| Crystal | Symmetry | Method | net magnetization [μB per atom] |
|---|---|---|---|
| CsScIr<sub>5</sub>Si<sub>2</sub> | P4/mmm | r2SCAN meta-GGA | 0.00 |
| InPaO<sub>4</sub> | P2/c | r2SCANh | 0.00 |
| PdCu5AlAs2 | R3m | r2SCAN meta-GGA | 0.00 |
| SnGaIn2HgP5 | P21 | r2SCAN+rVV10 | 0.00 |
| KLa2Au4 | I4/mmm | DFT (PBEsol) | 0.00 |
| Na2Ta3Ru8In2Sn5 | P4/mmm | r2SCAN+rVV10 | 0.00 |
| LaNiNH<sub>2</sub> | P4/mmm | r2SCAN meta-GGA | 0.00 |
| RhTc<sub>2</sub>O<sub>6</sub> | P4<sub>2</sub>/mnm | r2SCAN meta-GGA | 0.00 |